Computed values

- amorphous oxide with a metal composition of In:Ga:Zn = 2:1:1, O atom (neighbours Ga at 1.92 Å (which has 3 O), In at 2.15 Å (5 O), In at 2.23 Å (6 O), In at 2.39 Å (6 O); 3.2 Å from the defect) at an O vacancy (charge 0; the missing O was bonded to 1 In, 1 Ga and 1 Zn; nearest metals Ga at 1.5 Å, In at 1.9 Å, Zn at 2.5 Å, Ga at 3.4 Å and Zn at 3.5 Å): LAK with a full core hole on r²SCAN geometries (remark: such values missed their lab check; a learned potential made the glass) chemical shift of the O K absorption edge onset vs. the same atom with the defect absent -0.17 eV, O K-edge XAS centroid shift vs. the same atom in the defect-free structure 0.04 eV
- amorphous InGaO_x (In/Ga = 2/1), O atom (of a hydroxyl; neighbours Ga at 1.91 Å (which has 4 O), Ga at 1.95 Å (5 O); H at 1.016 Å; 1.02 Å from the defect) at interstitial H (charge +1; as a hydroxyl; nearest metals Ga at 2.3 Å, Ga at 2.5 Å, In at 2.7 Å, In at 3.1 Å and In at 3.3 Å): LAK with a full core hole on r²SCAN geometries (remark: such values missed their lab check; a learned potential made the glass; includes a lasting rearrangement of the glass) chemical shift of the O K absorption edge onset vs. the same atom with the defect absent 1.45 eV, O K-edge XAS centroid shift vs. the same atom in the defect-free structure 1.47 eV
- amorphous oxide with a metal composition of In:Ga:Zn = 1:4:1, O atom (neighbours Ga at 1.83 Å (which has 4 O), Ga at 1.92 Å (5 O), In at 2.12 Å (6 O); 3.65 Å from the defect) at an O vacancy (charge 0; the missing O was bonded to 1 In and 2 Ga; nearest metals In at 1.2 Å, Ga at 1.6 Å, Ga at 3.2 Å, Ga at 3.3 Å and Ga at 3.4 Å): r²SCAN with half a core hole (remark: such values missed their lab check; a learned potential made the glass; includes a lasting rearrangement of the glass) chemical shift of the O K absorption edge onset vs. the same atom with the defect absent -0.47 eV, O K-edge XAS centroid shift vs. the same atom in the defect-free structure -0.03 eV
- InGaZnO4 (amorphous, low density, 5.24 g/cm³), O atom (of a hydroxyl; neighbours Zn at 1.96 Å (which has 4 O), In at 2.13 Å (5 O); H at 0.966 Å; 0.97 Å from the defect) at interstitial H (charge +1; as a hydroxyl; nearest metals Zn at 2.5 Å, In at 2.7 Å, Ga at 3.2 Å, Ga at 3.4 Å and Zn at 3.5 Å): LAK with a full core hole on r²SCAN geometries (remark: such values missed their lab check; a learned potential made the glass) chemical shift of the O K absorption edge onset vs. the same atom with the defect absent 2.16 eV, O K-edge XAS centroid shift vs. the same atom in the defect-free structure 0.87 eV